First-principles data

Formula & Space group & System & Method & Longitudinal modulus, as AMSET was given it [GPa] \\
\hline
BaAgSeF & P4/nmm & temperature: 300, bands: hse06, carriers: electrons, doping: 19 & strained cells' stresses (r²SCAN) & 85 \\